DFT results

| Crystal | System | Functional | Remark | Result |
|---|---|---|---|---|
| the reaction Al(CH3CH(CH2)CH3)Cl2* → Al(CH3CH(CH2)CH3)Cl* + Cl* on Al/Rh-terminated RhAl(110) | - | harmonic transition-state theory on optB88-vdW//rev-vdW-DF2 | the same calculation in rev-vdW-DF2 missed its lab check on barriers; no saddle was found on the path | decadic logarithm of the forward rate coefficient in s⁻¹ at 200 °C 12.2; decadic logarithm of the forward rate coefficient in s⁻¹ at 300 °C 12.6; decadic logarithm of the forward rate coefficient in s⁻¹ at 400 °C 12.8; log10(k_rev/s⁻¹) at 300 °C, per site at unit coverages 12.5; log10 of the reactive sticking probability at 300 °C 0.0 |
| a free-standing (111) film of 5 cation layers cut from polar orthorhombic (Pca21) Hf0.5Zr0.5O2 | polar axis c, Hf and Zr in alternate planes, with 4 × (O replaced by 2 F) on each face per 45 Å² cell | r²SCAN+rVV10 | not checked against measurements | average bond length d_avg of O coordinated to 3 metal atoms at the surface with negative polarization charge 2.10 angstrom; mean QTAIM charge of O coordinated by 3 cations at the negative-polarization surface -1.29 e; average bond length d_avg of O coordinated to 4 metal atoms at the surface with negative polarization charge 2.18 angstrom; mean QTAIM charge of O coordinated by 4 cations at the negative-polarization surface -1.31 e |